Computed values

According to PBEsol, the band of the Si-O stretch of O bonded to Si and Zn (one mode per cell) at the reacting site after the step Zn-O-H* + HfCl4 → Zn-O-HfCl3* + HCl (earlier: ZnMe2 binds at O-H and loses Me as CH4, then H2O replaces the grafted group's Me with OH, releasing CH4) on (101) surface of α-cristobalite SiO$_2$ with 4.9 Q³ silanols/nm² (1.6 nm² cell) (remark: such values missed their lab check in r2SCAN+rVV10; the product may have lower forms) has a harmonic wavenumber of 1053 cm-1.